First-principles data

## GeClF3 in Cmc21, orthorhombic, under 3 GPa
MS0 results
remark: doubtful
hole mass (harmonic mean over directions): 2.947 m_e

## monoclinic AgCNS, +3% uniaxial strain parallel to [100]
r²SCAN results
hole mass (harmonic mean over directions): 1.323 m_e
energy relative to the unstrained cell: 0.261 meV/atom
uniaxial stress, positive in tension: 0.207 GPa

## SnGe5N8 in F-43m, cubic
r²SCAN results
hole mass (harmonic mean over directions): 0.934 m_e
shear modulus (Hill average): 148.4 GPa
Young's modulus (Hill average): 366.8 GPa
elastic constant C11: 349.2 GPa
elastic constant C12: 172.9 GPa

## C16H10ZnN4S4 in C2
r2SCAN+D3(BJ) results
hole mass (harmonic mean over directions): 4.083 m_e

## silicon carbide in P3m1, trigonal
MGGAC results
hole mass (harmonic mean over directions): 0.566 m_e
expt.: SiC (6H, P63mc): hole mass 1 m_e (single overall value)

## corundum-type Ta2Mg4O9 in P-3c1, trigonal, under biaxial strain of -1.5% in the (0001) plane
r²SCAN results
remark: doubtful
hole mass (harmonic mean over directions): 1.237 m_e

## delafossite silver gallium oxide in R-3m, rhombohedral
MVS results
remark: doubtful
hole mass (harmonic mean over directions): 0.762 m_e

## ScHg2RbTe4 in I222, orthorhombic
r²SCAN results
hole mass (harmonic mean over directions): 1.620 m_e
shear modulus (Hill average): 6.39 GPa
Young's modulus (Hill average): 16.35 GPa
Poisson's ratio (Hill average): 0.279
longitudinal speed of sound in a polycrystal: 1.965 km/s

## CO2 in P42/mnm
PBEsol+D3 results
remark: doubtful
hole mass (harmonic mean over directions): 3.836 m_e

## CaGe2O5 in P-1, triclinic
MGGAC results
hole mass (harmonic mean over directions): 2.825 m_e
median energy of the optical transitions: 11.33 eV

## GeTeF6 in R-3, at 10 GPa
LDA results
hole mass (harmonic mean over directions): 0.534 m_e

## potassium hexafluorophosphate in R-3, rhombohedral, under +1.8% shear between [0001] and [11-20]
GGA-PBEsol results
hole mass (harmonic mean over directions): 4.823 m_e
energy relative to the unstrained cell: 0.109 meV/atom
shear stress: 0.127 GPa

## Sn3S4Se2, nanosheet, +0.75% equibiaxial in-plane strain
PBEsol+D3 results
hole mass (harmonic mean over directions): 0.411 m_e

## hemusite (MoSnCu6S8)
r²SCAN results
hole mass (harmonic mean over directions): 0.522 m_e

## ZnLiNaS2 in P3m1, trigonal
GGA-PBEsol results
hole mass (harmonic mean over directions): 0.691 m_e

## ZnHg3Se3Te in Pmm2, orthorhombic
mTASK results
remark: doubtful: the gap is so narrow that the bands may be inverted
hole mass (harmonic mean over directions): 0.063 m_e

## chalcopyrite cadmium tin phosphide in I-42d, tetragonal, under biaxial strain of -1% in the (100) plane
GGA-PBEsol results
hole mass (harmonic mean over directions): 0.091 m_e
energy relative to the unstrained cell: 1.423 meV/atom
mean in-plane stress, positive in tension: -0.859 GPa

## AgCa2LiCl6 in R3, rhombohedral, (0001) biaxial strain, ε∥ = +2%, ε⊥ = 0
optPBE-vdW results
hole mass (harmonic mean over directions): 3.162 m_e
energy relative to the unstrained cell: 3.227 meV/atom
mean in-plane stress, positive in tension: 1.114 GPa

## Al5GaSbAs5 in Pmm2, orthorhombic, under +3% shear between [100] and [010]
r2SCAN+rVV10 results
hole mass (harmonic mean over directions): 0.266 m_e

## CuC2N3 in Cmcm, +2% uniaxial strain along [001], other dimensions held
HSE06+D3 results
remark: doubtful
hole mass (harmonic mean over directions): 1.048 m_e

## Al3N2As in Cmc21, orthorhombic, under biaxial strain of +0.75% in the (001) plane
LDA results
hole mass (harmonic mean over directions): 0.959 m_e

## ScCuF6 in R-3m
r²SCAN results
remark: doubtful
hole mass (harmonic mean over directions): 1.415 m_e

## CsGeO6Cl in P312, -1.6% uniaxial strain along [11-20]
optB88-vdW results
remark: doubtful
hole mass (harmonic mean over directions): 5.259 m_e

## Ti2Al2O7 in C2/c, monoclinic
r²SCAN results
remark: doubtful
hole mass (harmonic mean over directions): 2.899 m_e